Simulation summary

revPBE predicts that Li2InSb (space group P4/mmm) ((001)-plane biaxial strain: +0.8%) has an electronic density of states near the Fermi level (within about 0.2 eV) of 0.288 states/eV per atom and an avg. Fermi velocity vF of 9.953 10⁵ m/s.